[GGA-PBEsol] Mg₂Sc₂MoWO₈ (C2/m, monoclinic), +0.75% strain applied along the [010] axis (remark: not the ground state): largest atomic spin magnetic moment = 0.945 Bohr magnetons, E_strain = 0.417 meV per atom, uniaxial stress σ (positive in tension) = 1.571 GPa
[DD-r²SCANH] Al₂STe₂ (Imm2, orthorhombic), lattice parameters set to Ga₂STe₂ values: calculated lowest direct band-gap energy E_dir = 3.752 eV
[r²SCAN] Mo₂VN₃ (Amm2, orthorhombic): electronic DOS in a window of about ±0.2 eV centered on the Fermi energy = 0.503 states/eV per atom, free-carrier plasma energy averaged over all directions = 5.607 eV, direction-averaged resistivity scaling figure of merit (ρ0λ) = 7.575 10⁻¹⁶ Ω m²
[r²SCAN+SOC] Pt₂CuGa (Pmmm, orthorhombic): ΔHf = -0.45 eV/atom
[r²SCAN] NaBiSSe (R3m): conduction-band effective mass = 0.23 m₀
[r²SCAN+rVV10] W₂SeS₂Te (Cm, monoclinic), +0.5% strain applied along the [001] axis: unit-cell edge length a = 27.16 angstrom, b lattice parameter = 3.283 angstrom, lattice parameter c = 5.693 angstrom, density = 8.502 g cm⁻³, average distance from each atom to its closest neighbor = 2.480 angstrom, minimum distance from W to its nearest neighbors = 2.391 angstrom
[PET-OMat-S (machine-learned potential)] ordered HgSe₀.₅Te₀.₅ (I4̄2d, tetragonal) (remark: without LO-TO splitting): highest-frequency Γ mode without LO–TO splitting = 149 cm⁻¹
[r²SCAN+D3(BJ)] YLu₂F₃Br₆ (C2/m, monoclinic), -0.5% strain applied along the [001] axis: E_strain = 0.080 meV per atom, uniaxial stress σ (positive in tension) = -0.184 GPa
[r²SCAN+rVV10+SOC] Hg₂Cd₄SeTe₅ (P3m1, trigonal) (remark: doubtful: it includes the strain energy of another functional's geometry): ΔHf = -0.41 eV/atom
[GGA-PBEsol] LaTi₃ (Cmmm, orthorhombic) (remark: doubtful): ⟨vF⟩ = 2.409 10⁵ m/s
[HSE06+D3(BJ)] lithium fluorosulfonate (C2/m, monoclinic): calculated bandgap energy = 8.20 eV
[LDA] LuScTi4Co6 (I4/mmm): electronic DOS in a window of about ±0.4 eV centered on the Fermi energy = 1.083 states/eV per atom, largest atomic spin magnetic moment = 0.000 Bohr magnetons